When MgSiSbAs [I212121] is calculated with PBE0, the calculated direct gap E$_{g}$,dir is 1.872 eV. When GaSH [Amm2] is calculated with HSE06+D3, the calculated VBM–CBM gap is 3.0 eV. We ran CAM-B3LYP on chalcopyrite MgSiAs$_{2}$ (applied [100]–[001] shear of +0.75%) and found that its energy at which optical absorption first reaches 10 per micrometre is 5.452 eV, its optical reflectance for 589 nm light is 18.60 %, its refractive index at a wavelength of 589 nm is 2.516, its extinction coefficient k at 589 nm is 0.000, its refractive index at a wavelength of 193 nm is 3.463 and its extinction coefficient k at 193 nm is 1.586. When Al$_{2}$Ga$_{3}$Zr$_{3}$ [Pmmm] (+1.5% biaxial strain parallel to (100), zero out-of-plane strain) is calculated with PET-OMat-S (machine-learned potential), the elastic strain energy is 5.891 meV per atom and the average in-plane stress (tensile positive) is 3.233 GPa. When thortveitite (Sc2Si2O7) [C2/m] is calculated with r2SCANh, the calculated direct gap E$_{g}$,dir is 6.157 eV. When UK2O4 (I4/mmm) is measured, the formation enthalpy is -451.39 kcal/mol (298 K, solution-reaction calorimetry). When UK$_{2}$O$_{4}$ [Cmmm] is calculated with GGA-PBEsol, the ΔH$_{f}$ is -2.6 eV atom⁻¹. We ran r2SCAN meta-GGA on Np [P4/nmm] (+3% biaxial strain parallel to (001), zero out-of-plane strain) and found that its density of states within about 0.2 eV of the Fermi energy is 2.323 states/eV per atom, its elastic strain energy is 60.16 meV per atom and its average in-plane stress (tensile positive) is 15.88 GPa. We ran PET-MAD-S 1.6 (machine-learned potential) on PbCuSeF [P4/nmm] and found that its ΔH$_{f}$ is -1.2 eV atom⁻¹.